Calculated properties

tetragonal LaC2 (space group I4/mmm), external pressure of 12 GPa by DFT-PBE -> DOS near E_F (about ±0.2 eV) 0.305 states/eV per atom, Fermi velocity averaged over the Fermi surface 7.788 10⁵ m/s